Computed values

Compound; Space group; System; Theory; γ_surf [J/m²]
hexagonal Y10Ge3Sb3(10-11) surface; #189; top layer a half layer of YGe, then Y; DFT (r2SCAN); 1.17
monoclinic MgCuBiS3(10-1) surface; #11; top layer Bi, then S; DFT (r2SCAN); 0.56
CrTe3; P21/c; (100) surface, ending in Te over 2 Te; r²SCAN+rVV10; 0.17
trigonal BaCa(CO3)2 (barium calcium carbonate); #150; (0001) surface plane, top layer a half layer of Ca, then CO3; DFT (r2SCAN); 0.75
Zr4CoP; P4/mcc; (101) surface, ending in 2 Zr over CoP; DFT (r2SCAN); 1.77
rhombohedral Sn2SrAs2(0001) surface; #166; top layer Sn, then As; r²SCAN+rVV10; 0.35
Y11Ni4In9; Cmmm; (110) surface, ending in half a plane of Y over YIn; DFT (r2SCAN); 1.08
hexagonal Be2Mn(10-11) surface; #194; top layer a half layer of Be, then 2 Be; DFT (r2SCAN); 2.82
tetragonal AlZnLa2(001) surface; #123; top layer a half layer of Zn, then La; DFT (r2SCAN); 1.09
orthorhombic Pd3Sr2P3(100) surface; #71; top layer Pd3Sr2P3, then Pd3Sr2P3; DFT (r2SCAN); 1.13
tetragonal Hg2Pt(111) surface; #123; top layer Hg2Pt, then Hg2Pt; DFT (r2SCAN); 0.71
monoclinic GaIrCa4(010) surface; #15; top layer 2 Ca, then Ga; DFT (r2SCAN); 0.58